Calculated properties

r2SCAN-L run on RbGeF2Cl [P21/m], (010) surface, 12.0 Å film finished: IP = 6.0 eV
GGA-PBEsol run on AgHg2AlSe4 [I-42m], (100) surface, film 12.0 angstroms in thickness finished: IP = 6.0 eV